Calculated properties

At the r2SCAN + a wind-force scattering model level, the vacancy-mediated Al self-diffusion jump in AlHf (Cmcm) (hop length 2.62 Å, hop vector (0, 0.14, 0.5) in units of the lattice vectors a, b, c) (remark: this method missed its lab check; its sign is often wrong in transition metals) shows an electron-wind coefficient K, the wind's effective charge times the resistivity (negative if pushed along the electron flow) (current along the jump) of -85 μΩ cm, an electron-wind coefficient K, the wind's effective charge times the resistivity (negative if pushed along the electron flow) (current along b) of -48 μΩ cm and an electron-wind coefficient K, the wind's effective charge times the resistivity (negative if pushed along the electron flow) (current along c) of -104 μΩ cm.
At the transition-state theory on rev-vdW-DF2//r2SCAN+rVV10 level, the reaction O-H* + MoF6 → O-MoF5* + HF on amorphous MoO$_{3}$ with 4.1 OH/nm² (model of the native oxide on Mo) (lateral cell area 1.46 nm², under 10 Pa of gas) (remark: this method missed its lab check on sticking probabilities; a higher saddle may lie on the way; an unconfirmed saddle; an upper limit; from a constrained structure, not a true saddle; one patch of a glass that a learned potential made) shows a log10 of the net rate per site in s⁻¹, ignoring competing reactions (150 °C) of -10.6, a log10 of the net rate per site in s⁻¹, ignoring competing reactions (250 °C) of -8.6, a log10 of the net rate per site in s⁻¹, ignoring competing reactions (350 °C) of -7.2 and a log10 of the net rate per site in s⁻¹, ignoring competing reactions (450 °C) of -6.1.
According to r²SCAN, an In atom (bonded to 6 O; 3.72 Å from the defect) at an O vacancy holding one H (charge +1; as H on metal; the missing O was bonded to 3 In and 1 Zn; nearest metals Zn at 2.1 Å, In at 2.1 Å, In at 2.6 Å, In at 2.8 Å and Ga at 3.0 Å) in amorphous InGaZnO4 (remark: not checked against measurements; a learned potential made the glass; the structure isn't a minimum in HSE06; without the cell's charged background, about 0.2 eV higher per unit of positive charge; with the core hole its sign may differ) has an initial-state In 1s binding-energy shift (relative to its element's mean in the defect-free film) of 0.14 eV and an initial-state In 1s binding-energy shift (relative to the same atom without the defect) of 0.10 eV.
At the r2SCAN-D4//ωB97X-D3(BJ) level, electron-impact ion-pair formation from gas-phase TiClBr$_{3}$ giving TiBr$_{3}$⁺ and Cl⁻ (remark: not checked against measurements) shows a thermochemical threshold energy at 0 K of 8.96 eV.
At the r2SCAN+rVV10//rev-vdW-DF2 level, the reaction Al(CH3)2Cl2* + Rh(CO)2* → Rh(CH3)(CO)2* + Al(CH3)Cl2* on Al/Rh-terminated RhAl(110) (remark: the same calculation in rev-vdW-DF2 missed its lab check; the saddle is only one stage's, and another may be higher; DFT didn't follow the whole path; the saddle is mainly another motion than the bond's breaking) shows an activation barrier from the separately adsorbed reactants of 0.77 eV.
At the HISS level, an O vacancy in amorphous In-Ga-Zn oxide (In:Ga:Zn = 1:4:1) (174-atom sample no. 3, Fermi level at the conduction band minimum, against ½O2) (remark: a learned potential made the glass; not checked against measurements) shows a lowest formation energy plus long-range migration barrier (charge +2) of 5.49 eV.
At the transition-state theory on HSE06-D3(BJ)//r2SCAN+rVV10 level, the reaction O-AlEt2* → O-Al(CH2CH2)* + C2H6 (hydrogen transfer between ligands; following O-H* + AlEt3 → O-AlEt2* + C2H6; the grafted Al is bonded to one O and one OH of the surface) on α-cristobalite SiO$_{2}$(101) with 4.9 Q3 silanols (single Si-OH) per nm² (1.63 nm² surface cell) (remark: not checked against measurements; a lower path may exist) shows a log10 of the rate constant of crossing the barrier in s⁻¹ (100 °C) of -26.5, a log10 of the rate constant of crossing the barrier in s⁻¹ (200 °C) of -18.1, a log10 of the rate constant of crossing the barrier in s⁻¹ (300 °C) of -12.7 and a log10 of the rate constant of crossing the barrier in s⁻¹ (400 °C) of -8.8.
At the r2SCAN+rVV10 level, Hf(OiPr)4 adsorbed on hydroxylated anatase TiO2(001), with 4.7 terminal OH per nm² (molecular adsorbate, areal density 0.39 nm⁻²) (remark: distant slab atoms move, so it may depend on the cell's size; the real surface's reconstruction is left out) shows a shortest bond from adsorbate Hf to surface O of 2.16 Å, a shortest bond from adsorbate O to surface Ti of 2.00 Å, a largest change in Hf-O bond length on adsorption of 0.270 Å and a largest change in C-O bond length on adsorption of 0.054 Å.
According to ωB97X-D3(BJ), vapor-phase GeH$_{2}$ insertion into a bond of GeH$_{4}$ producing GeH$_{3}$GeH$_{3}$ has a reaction entropy at 298 K and 1 bar of -140.0 J/(mol K) and a zero-point contribution to the reaction enthalpy of 14.9 kJ/mol.
According to HSE, Co on the Al site in ordered Sc$_{0.125}$Al$_{0.875}$N (Cm) (chemically ordered alloy, 2a site, 4 N neighbors, mean bond length 1.91 Å) (remark: this method missed its lab check on levels) has a zero phonon line (electron capture at charge 0) of 3.30 eV, a relaxation energy (electron capture at charge 0) of 0.67 eV, a mean phonon energy (electron capture at charge 0) of 85 meV, a lower bound on the Huang Rhys factor (electron capture at charge 0) of 7.9, a classical barrier to nonradiative capture (electron capture at charge 0) of 2.58 eV and an emission peak if radiative (electron capture at charge 0) of 2.63 eV.
At the r2SCAN+rVV10 level, the reaction AlBr2* + F* + HBr(g) → AlBr3* + HF(g) at a top Al atom (originally bonded to 5 F) on five-coordinate site of α-AlF$_{3}$(01$\bar{1}$2) (1.92 nm² surface cell) (remark: not checked against measurements; a state may be metastable) shows a reaction energy of the ligand's uptake of 1.92 eV.
At the ωB97X-D3(BJ) level, gaseous Si(O)Me2 (name: dimethyloxosilicon) shows a Si-O distance of 1.519 Å, a Si-C distance (center to ligand) of 1.856 Å, a C-Si-C angle of 112 degrees and a C-Si-O angle of 124 degrees.
At the rev-vdW-DF2 level, H loss from CH$_{2}$NH* to give CHNH* and H* on the N-terminated (10$\bar{1}$1) facet of epsilon-TaN (remark: not checked against measurements) shows a reaction energy (each species adsorbed separately) of -0.63 eV.
According to PBE0-D3(BJ)//ωB97X-D3(BJ), scission of the bond to H in gaseous C$_{2}$F$_{5}$CH=CH$_{2}$ yielding CF$_{3}$CF$_{2}$CHCH (parent molecule: 3,3,4,4,4-pentafluoro-1-butene) (remark: not checked against measurements) has a bond dissociation energy at 0 K of 4.65 eV.
At the r2SCAN+rVV10 level, polar orthorhombic (Pca21) Hf0.5Zr0.5O2 with Sn on 18.8% of the cation sites (stress-free, one quasi-random Hf13Zr13Sn6O64 cell, uniform polarization reversal with the polar and spacer layers swapping roles) shows a mean travel of the anions relative to the cations of 0.492 Å and an effective charge of an anion over its travel of -1.91 e.
According to r2SCAN with half a core hole, an O atom (neighbours Ga at 1.87 Å (which has 4 O), Ga at 1.91 Å (4 O), Ga at 1.94 Å (4 O); 2.06 Å from the defect) at an O vacancy (charge +2; the missing O was bonded to 3 Ga; nearest metals Ga at 1.9 Å, Ga at 2.0 Å, Ga at 2.1 Å, Ga at 2.7 Å and Ga at 2.9 Å) in Ga$_{2}$O$_{3}$ in the amorphous state (remark: such values missed their lab check; a learned potential made the glass) has a shift of the onset of the O K-edge absorption (relative to the same atom without the defect) of -0.33 eV and a shift of the centroid of the O K-edge absorption (relative to the same atom without the defect) of -0.35 eV.